Simulation summary

| formula | method | work of separation [J m⁻²] | shortest interatomic distance across the interface [Å] | work function difference (TiSb2 minus CrB4) [eV] |
|---|---|---|---|---|
| TiSb2 (112)/CrB4 (001) | r2SCAN+rVV10 | 2.88 | 2.39 | -0.32 |